Computed values

crystal, case, functional, remark, result
diamond cubic Si, "Co_i-In_Si, net charge 0, S = 1 spin state, roughly trigonal (C_3v)", HSE06, -, summed spin population Σρ(Co) 1.81 electrons; summed spin population Σρ(In) 0.04 electrons; summed spin population Σρ(Si) 0.15 electrons
diamond-cubic Ge, "Co_Ge, q = -1, S = 1, approximately C3v symmetry, experimental lattice", r²SCAN on HSE06 geometries, sensitive to the k-mesh, summed spin population Σρ(Co) 1.89 electrons; summed spin population Σρ(Ge) 0.11 electrons